{"formula": "tetragonal Ba₄Pd₄Ga", "sg": "P4₂/n", "xc": "DFT (r2SCAN)", "Ba 5p electron count per atom (filled states)": 6.0, "band center ε_5p − E_F of occupied Ba states [eV]": -14.07, "Pd 4d electron count per atom (filled states)": 9.6, "band center ε_4d − E_F of occupied Pd states [eV]": -2.79, "Ga 4s electron count per atom (filled states)": 1.5, "band center ε_4s − E_F of occupied Ga states [eV]": -6.18}
{"formula": "tetragonal Ba₂SrIn₂O₆", "sg": "I4/mmm", "xc": "DFT (r2SCAN)", "Ba 5p electron count per atom (filled states)": 5.9, "occupied Ba 5p band centre relative to the VBM [eV]": -11.18, "In 5s electron count per atom (filled states)": 0.6, "occupied In 5s band centre relative to the VBM [eV]": -5.01, "In 5p electron count per atom (filled states)": 0.8, "occupied In 5p band centre relative to the VBM [eV]": -2.87}
{"formula": "LaScO3", "sg": "P63/mmc", "xc": "DFT (r2SCAN)", "La 5d electron count per atom (filled states)": 1.1, "occupied La 5d band centre relative to the VBM [eV]": -2.08, "La 4f electron count per atom (filled states)": 0.2, "occupied La 4f band centre relative to the VBM [eV]": -0.98, "Sc 3d electron count per atom (filled states)": 1.2, "occupied Sc 3d band centre relative to the VBM [eV]": -2.09}
{"formula": "orthorhombic Ti₆SnSb", "sg": "Amm2", "xc": "DFT (r2SCAN)", "Sb 5s electron count per atom (filled states)": 1.5, "band center ε_5s − E_F of occupied Sb states [eV]": -10.74, "Sb 5p electron count per atom (filled states)": 3.8, "band center ε_5p − E_F of occupied Sb states [eV]": -4.17}
{"formula": "orthorhombic Fe₃Pt₃Cu₂", "sg": "Immm", "xc": "DFT (r2SCAN)", "Fe 3d electron count per atom (filled states)": 6.5, "band center ε_3d − E_F of occupied Fe states [eV]": -3.38, "Pt 5d electron count per atom (filled states)": 9.1, "band center ε_5d − E_F of occupied Pt states [eV]": -3.79, "Cu 3d electron count per atom (filled states)": 9.7, "band center ε_3d − E_F of occupied Cu states [eV]": -2.90}
{"formula": "rhombohedral Sc₄PdPtCu₂", "sg": "R3̄m", "xc": "DFT (r2SCAN)", "Cu 3d electron count per atom (filled states)": 9.7, "band center ε_3d − E_F of occupied Cu states [eV]": -3.27}
{"formula": "trigonal Y₃ZnGa₂", "sg": "P3̄m1", "xc": "DFT (r2SCAN)", "Y 4d electron count per atom (filled states)": 2.2, "band center ε_4d − E_F of occupied Y states [eV]": -2.00, "Zn 3d electron count per atom (filled states)": 9.9, "band center ε_3d − E_F of occupied Zn states [eV]": -7.34, "Ga 4s electron count per atom (filled states)": 1.2, "band center ε_4s − E_F of occupied Ga states [eV]": -6.39}
{"formula": "tetragonal Y₅CSe₄", "sg": "I4/m", "xc": "DFT (r2SCAN)", "Y 4d electron count per atom (filled states)": 2.1, "C 2p electron count per atom (filled states)": 3.4, "band center ε_2p − E_F of occupied C states [eV]": -2.55, "Se 4p electron count per atom (filled states)": 4.6, "band center ε_4p − E_F of occupied Se states [eV]": -4.99}